compound & functional & remark & result \\
\hline
RuO₃* dissociation to RuO₂* + O* at the (101̄5) surface of ruthenium & harmonic transition-state theory on rev-vdW-DF2 & this method missed its lab check on barriers; the barrier may be too low, as DFT didn't follow the whole path & log10 of the forward rate constant in s⁻¹ (200 °C) 11.3; log10 of the forward rate constant in s⁻¹ (300 °C) 11.5; log10 of the forward rate constant in s⁻¹ (400 °C) 11.8; log10 of the backward rate constant in s⁻¹ (300 °C, per site at unit coverages) 2.7; log10 of the reaction probability per collision from the gas (300 °C) 0.0 \\
the reaction CH2CH(CH2)O* → CH2CH(CH)O* + H* on Mo(111) & harmonic transition-state theory on r2SCAN+rVV10//rev-vdW-DF2 & the same calculation in rev-vdW-DF2 missed its lab check on barriers & log10 of the forward rate constant in s⁻¹ (200 °C) 7.1; log10 of the forward rate constant in s⁻¹ (300 °C) 8.1; log10 of the forward rate constant in s⁻¹ (400 °C) 8.8; log10 of the backward rate constant in s⁻¹ (300 °C, per site at unit coverages) 3.8 \\